DFT results

LAK on r²SCAN geometries predicts that a Zn atom (neighbours O at 1.94, 1.96 and 2.00 Å; H at 1.62 Å; nearest metal Zn at 3.11 Å; 1.62 Å from the defect) at interstitial H (charge -1; as H on metal; nearest metals Zn at 1.6 Å, Zn at 1.9 Å, In at 2.2 Å, Zn at 3.0 Å and Zn at 3.1 Å) in amorphous In-Zn oxide (In:Zn = 1:3) (remark: such values missed their lab check; a learned potential made the glass; usually not the lowest form at this charge) has a ⁶⁷Zn NQCC (C_Q) of -7.3 MHz and a quadrupolar asymmetry parameter ηQ of 0.84.
LAK on r²SCAN geometries predicts that a Zn atom (bonded to 4 O; 3.84 Å from the defect) (the higher in coupling of 2 such) at interstitial H (charge -1; as a hydroxyl; nearest metals Zn at 2.0 Å, Zn at 2.3 Å, Zn at 2.5 Å, Zn at 2.5 Å and Zn at 2.8 Å) in amorphous In-Zn oxide (In:Zn = 1:5) (remark: such values missed their lab check; a learned potential made the glass; it may ionize in a larger cell; metals trap two of the electrons, and in HSE06 such forms are almost never as stable as charge +1) has a ⁶⁷Zn NQCC (C_Q) of 29.1 MHz.